Calculated properties

α-cristobalite SiO₂(101) with 4.9 Q³ silanols/nm², V atom (in ClH2NOV; bonded to O, N and Cl, and to O of the surface) of the adsorbed product of the step O-VOCl2* + NH3 → O-VOCl(NH2)* + HCl (earlier: VOCl3 binds at O-H and loses Cl as HCl), surface coverage 0.61 nm⁻²
functional: PBEsol ΔSCF on r2SCAN+rVV10 geometries
remark: not checked against measurements; the product may have lower forms; less sure, as electrons probably drifted into a level that the hole pulls down; less sure for a transition metal in a compound
V 2p3/2 core-electron binding energy shift (ΔCEBE) from V attached to O and 3 Cl in gaseous VOCl₃: -1.24 eV